First-principles data

Task: estimate the SevenNet-l3i5 (machine-learned potential) result for tetragonal LiYS2 (lithium yttrium sulfide) in I41/amd ((001) in-plane biaxial strain of +1.6%).
Answer: atomic volume 21.1 Å^3/atom